fourth transition state in the aqueous cleavage of the Sn-O bond of Sn(OH)3-OGa(OH)2(H2O) (a cluster model of an oxide of In, Ga, Zn or Sn, such as IGZO or ITO) by H3PO4, 3 further explicit waters, etchant at 1 mol/L, a path on which the metal first binds the new group; at this point: Sn-O breaks by B3LYP-D4/C-PCM -> Sn(central)–O(leaving) bond length 3.491 Å, unsigned wavenumber of the imaginary mode 48 cm⁻¹
bare MgO (100) substrate, surface Mg atom (bonded to 5 O, and to N of the adsorbate; level with the adsorbate-free surface's top heavy atom) beside reacted trisilylamine (rearranged), coverage 0.71 per nm² by r2SCAN+rVV10 (remark: other products may be lower) -> shortest Mg-O bond distance 1.98 Å, longest Mg-O bond distance 2.40 Å, d(Mg–N_ads) 2.15 Å
amorphous phase of In-Ga-Zn-O with 3:1:2 cation stoichiometry, In atom (bonded to 5 O; 2.37 Å from the defect) at interstitial H (charge +1; as a hydroxyl; nearest metals In at 2.4 Å, In at 2.6 Å, In at 2.8 Å, In at 2.9 Å and In at 3.4 Å) by r2SCAN (remark: such values missed their lab check, which had only other elements; a learned potential made the glass) -> ¹¹⁵In quadrupole coupling C_Q (eQV_zz/h) -167 MHz, ηQ 0.56
InGaZnO4 in the amorphous state, O atom (bonded to 1 In, 1 Ga and 2 Zn; 3.00 Å from the defect) at interstitial H (charge +1; as a hydroxyl; nearest metals Zn at 2.3 Å, Ga at 2.5 Å, Zn at 2.6 Å, Ga at 2.7 Å and Zn at 3.4 Å) by HSE06 on r2SCAN geometries (remark: such values missed their lab check; a learned potential made the glass) -> ¹⁷O C_Q 3.43 MHz
gaseous triisopropoxooxovanadium (VO(OiPr)3), C atom (bonded to 3 H and C; one of 6 alike), isolated molecule by HSE06 ΔSCF on r2SCAN+rVV10 geometries (remark: its lab check passed, but lacked some of these elements) -> C 1s core-electron binding energy (CEBE) relative to vacuum after calibration to a single measured line 290.34 eV, C 1s XPS peak shift in binding energy, referenced to C with 4 bonded H neighbours in CH4 vapour -0.50 eV
atomic H adsorbed on Rh(111) precovered with 3.0 PF3 per nm², 1.01 nm² cell by rev-vdW-DF2 (remark: this method missed its lab check on clean surfaces) -> energy of formation from H2(g) -0.51 eV, change in E_ads with respect to the pristine surface (positive = less strongly bound) 0.01 eV
Si(100)-(2×1), with one H on each dimer atom, etch step F2(g) → F (on a further Si and a further Si) + F (on the site's own Si), with the surface's Si-Si and Si-Si parted (the first reaction of F2 near the Si-Si dimer bond of (*O)(*Si)(*SiH)SiH; O inserted in one of its back bonds), 1.18 nm² cell by RPBE//r2SCAN+rVV10 (remark: not checked against measurements) -> energy of the product relative to the separated reactants -5.28 eV
diamond (carbon), Hf on a lattice site (HfC), net spin 1 μB at charge +1 and 0 μB at charge 0 by HSE06 + one-dimensional multiphonon theory (remark: from an extrapolated curve; such values missed their lab check badly, and real capture can be far faster) -> direct multiphonon hole capture cross-section at 300 K, charge state 0 6.1e-15 cm², direct multiphonon hole capture cross-section at 150 K, charge state 0 4.4e-15 cm², direct multiphonon hole capture cross-section at 450 K, charge state 0 7.3e-15 cm², Cp (300 K, direct multiphonon capture, defect charge q = 0 before capture) 9.1e-08 cm³/s, apparent activation energy Eσ for hole capture at charge 0, from the cross-section near 300 K 0.01 eV
step in which adsorbed CH2CH and adsorbed O react to give adsorbed C2H2 and adsorbed OH on Ru(10-11) by harmonic transition-state theory on optB88-vdW//rev-vdW-DF2 (remark: the same calculation in rev-vdW-DF2 missed its lab check on barriers) -> log10 of the forward rate constant in s⁻¹ at 200 °C, per site at unit coverages 4.0, log10 of the forward rate constant in s⁻¹ at 300 °C, per site at unit coverages 5.6, log10 of the forward rate constant in s⁻¹ at 400 °C, per site at unit coverages 6.7, log10 of the reverse rate constant in s⁻¹ at 300 °C, per site at unit coverages 5.2
reaction Al(C2H5)(dmap)* → Al(dmap)* + C2H5* on Al-terminated θ-CuAl2(001), dmap: 1-dimethylamino-2-propoxide by RPBE//rev-vdW-DF2 (remark: this method puts whole depositions too far uphill) -> energy of reaction with all species adsorbed separately 0.17 eV
amorphous SiO2 film surface with an areal OH density of 4.1/nm², reaction O-H* + RuCp2 → O-Ru(C5H5)* + CpH (RuCp2 = bis(cyclopentadienyl)ruthenium) at a full inhibitor layer of acetic acid (bound by AcOH + OH* → C2H3O2* + H2O; 3.4 per nm²), 1.45 nm² cell by HSE06-D3(BJ)//r2SCAN+rVV10 (remark: not checked against measurements; one patch of a glass that a learned potential made; the separated products may be too high; the slab has a lower form) -> overall reaction energy, separated reactants to separated products 2.24 eV
2H-MoS2 (P63/mmc) substitutionally doped with niobium to 3.7×10²⁰ cm⁻³ (2% of the molybdenum sites), bulk layered crystal, periodic array of neutral dopants, at the undoped r2SCAN+rVV10 lattice, no spin-orbit coupling by TASK on r2SCAN+rVV10 geometries (remark: not checked against measurements) -> VBM position above EF 0.233 eV, EC − EF 1.428 eV
diffusion of the Si self-interstitial along the coincidence interface of tetragonal WSi2(110) with Ti-terminated TiN(111), matched at 4:9 surface cells, rotated by 0.2°, TiN strained by 1.2% and 0.4% by r2SCAN (remark: this method missed its lab check; an idealized interface) -> defect segregation energy, E_seg, from the WSi2 bulk to the boundary (negative for attraction) -3.10 eV
180° wall with an (010) wall plane in the polar o-phase (Pca2_1) of HfO2, with the tetragonal pattern reversed and the polar layers in register, which is locally Pbca, at -1% biaxial strain across the polar axis by HSE06 on r2SCAN+rVV10 geometries (remark: not checked against measurements) -> calculated band gap (of a single domain, on the supercell's k-mesh) 6.13 eV, calculated band gap (with the walls, on the supercell's k-mesh) 6.05 eV, VBM position relative to the single-domain VBM -0.01 eV, conduction band edge relative to a single domain's -0.09 eV
aqueous In-N scission with H3PO4 as the etching species (In(OH)2(H2O)-NHIn(OH)2(H2O) cluster for InN), 3 further explicit waters, etchant at 1 mol/L, an alternative to the lowest path found, a path on which the metal first binds the new group by LC-ωPBE-D3(BJ)/SMD//B3LYP-D4 (remark: this method missed its lab check; the metal has fewer neighbors than in many solids, so may react far more easily than its film; the metal may hold too few waters; ωB97M-V's barriers on metals are below measured ones; forms with a further bridge, which can be much lower, were left out) -> Gibbs energy of activation at 25 °C taken as the largest increase from the reactants or any preceding minimum 90.2 kJ/mol
the reaction Ir(cod)Cp(g) + 26 HCOOH(g) → Ir(s) + 39 CO(g) + 43/2 H2(g) + 13 H2O(g), cod: 1,5-cyclooctadiene by r2SCAN+rVV10//rev-vdW-DF2 (remark: this method missed its lab check, putting depositions too far uphill) -> electronic energy change of the reaction, ΔE 45.11 eV, reaction free energy at 200 °C with each gas at 1 bar 6.79 eV, reaction free energy at 300 °C with each gas at 1 bar 0.17 eV, reaction free energy at 400 °C with each gas at 1 bar -6.46 eV
gas-phase reaction SrCp2 → SrCp + Cp by PBE0-D3(BJ) -> length of the Sr-C bond to the dissociating ligand before dissociation 2.783 Å, total Mayer-Wiberg bond order to the leaving ligand 0.35, QTAIM charge of the leaving ligand in the reactant -0.77 e, electronic dissociation energy to unrelaxed fragments 392 kJ/mol
the aqueous cleavage of the Si-C bond of Si(OSiH3)3-CH3 (a cluster model of a low-k organosilicate) by two HF, 3 further explicit waters, etchant at 1 mol/L, its parts already together, associative path by r2SCAN-D4/SMD//B3LYP-D4 (remark: this method missed its lab check; the change with temperature is unreliable) -> log10 of the per-bond transition state theory rate in s⁻¹ at 80 °C with 1 M preformed etchant complex -12.5
pseudomorphic double layer of palladium on the (110) surface of molybdenum by r2SCAN+rVV10 (remark: the added element's arrangement is assumed) -> vacuum work function 5.30 eV
amorphous Si3N4 with 4.3 NH2 and 4.3 NH per nm², reaction N-H* + PH3 → N-PH2* + H2, 1.16 nm² cell by r2SCAN+rVV10 (remark: its edge-sharing tetrahedra may be unusually reactive; one patch of a glass that a learned potential made; the slab has a lower form) -> d(P–N) of the new bond in the product 1.71 Å
gas-phase reaction Ta(nPr)Cl4 → TaCl4 + nPr by a collision-limit estimate on CCSD(T)//PBE0-D3(BJ) (remark: not checked against measurements) -> log10 of the upper-bound first-order rate constant (s⁻¹) in the high-pressure limit at 200 °C -4.2, log10 of the upper-bound first-order rate constant (s⁻¹) in the high-pressure limit at 300 °C 0.0, log10 of the upper-bound first-order rate constant (s⁻¹) in the high-pressure limit at 400 °C 3.0
180° ferroelectric domain wall lying in the (21-30) plane of wurtzite CdS, an IDB* with a kink every 2½ cells, whose step moves those kinks, at -3% biaxial strain across the polar axis by LDA on r2SCAN+rVV10 geometries (remark: not checked against measurements) -> DW energy 172.4 mJ/m², areal energy barrier for rigid domain-wall motion by one step 99.7 mJ/m²
gaseous B(allyl)Me2⁺, doublet, cation of: (allyl)dimethylborane by ωB97X-D3(BJ) -> Hirshfeld atomic charge of B 0.28 e, q_Hirshfeld(allyl) 0.60 e, stockholder (Hirshfeld) charge on each methyl ligand 0.06 e, integrated spin density on the B atom (Hirshfeld partitioning) 0.11, Hirshfeld spin population on the allyl ligand 0.83, Hirshfeld Nα − Nβ for each methyl ligand 0.04
an adatom of Ni on free-standing monolayer 1T-SnSe2 by HSE06 (remark: such values missed their lab check) -> E(+1/0) - E_VBM 0.91 eV, E_CBM - E(+1/0) 0.61 eV, charge-state transition energy E(+1/0) on the absolute vacuum scale -5.67 eV
c-indium oxide, Si–N defect pair (SiIn–NO), charge 0, on the In site with 6 O at 2.13 to 2.23 Å, atom: O with 1 Si at 1.72 Å and 3 In at 2.39 to 2.47 Å, 1.7 Å from the defect by HSE06 ΔSCF on r2SCAN geometries (remark: such values missed their lab check) -> binding-energy shift of the O 1s photoemission peak from its position in the defect-free material 0.34 eV
TiO2:Er,Ta (rutile, 1 Er_Ti + 1 Ta_Ti in 8 f.u.), lowest arrangement found, stress-free, space group Cm, the ideal rutile cell's axes a ≤ b by LDA (remark: the same calculation in PBEsol on the r2SCAN+rVV10 structure missed its lab check) -> optical relative permittivity parallel to a 6.41, b-axis optical permittivity 6.41, ε∞ along c 7.41
slab model of the orthorhombic Pca21 Hf0.5Zr0.5O2 (011) surface (free-standing, 8 cation layers), polar axis c, Hf and Zr in alternate planes, bare, faces named by its polarization as cut by PBEsol on r2SCAN+rVV10 geometries (remark: not checked against measurements; the film left that phase as it relaxed, and what it became depends on the search) -> surface excess energy per unit area relative to the parent crystal, averaged over both sides 1.275 J/m^2, ΔE_tot w.r.t. the bulk P21/c phase 428.0 meV per cation, vacuum level step across the film (positive-polarization side minus negative-polarization side) 0.00 eV
chlorine transfer from adsorbed SiCl3N(C(CH3)(NCH3))(CH3) to the Ni/Si-terminated NiSi(111) surface leaving adsorbed SiCl2N(C(CH3)(NCH3))(CH3) by rev-vdW-DF2 (remark: this method missed its lab check) -> transition-state level on the energy profile, with the gas-phase reactant as zero -0.45 eV
In-Ga-O in the amorphous phase (In:Ga at. ratio 1:1), Ga atom (bonded to 5 O; 3.75 Å from the defect) at an O vacancy holding one H (charge +1; as H on metal; the missing O was bonded to 2 In and 2 Ga; nearest metals In at 2.2 Å, Ga at 2.4 Å, Ga at 2.4 Å, In at 2.8 Å and Ga at 3.4 Å) by LAK on r2SCAN geometries (remark: such values missed their lab check; a learned potential made the glass) -> ⁷¹Ga quadrupole coupling C_Q (eQV_zz/h) 12.9 MHz
cyclo[CH(SiH3)CHCHCHCH](ads) on TaSi2(10-12), Si-terminated by detailed balance with unit sticking on optB88-vdW//rev-vdW-DF2 (remark: the same calculation in rev-vdW-DF2 missed its lab check on binding energies; an adsorbed state has a lower form, perhaps behind a barrier; some starts fell apart, so it may be short-lived) -> log₁₀ of the desorption rate coefficient in s⁻¹ at 200 °C 7.3, log₁₀ of the desorption rate coefficient in s⁻¹ at 300 °C 9.3, log₁₀ of the desorption rate coefficient in s⁻¹ at 400 °C 10.6
an adlayer of NO on Si-terminated hexagonal MoSi2(10-11), 1.07 nm² cell by rev-vdW-DF2 (remark: the surface itself rearranges; at best metastable in rev-vdW-DF2; a structure isn't fully relaxed) -> work function at a coverage of 10.3 per nm² 6.67 eV, Δq_Bader per adsorbate (mean, negative for electron gain) at 10.3 nm⁻² -1.75 e
an isolated pair of neutral Ir and Pb atoms, lowest electronic state found, classical scattering by the repulsive part of the potential, by centre-of-mass energy by scalar-relativistic MP2 (remark: not checked against measurements) -> diffusion cross section at 100 eV 6.03 Å², diffusion cross section at 300 eV 4.04 Å²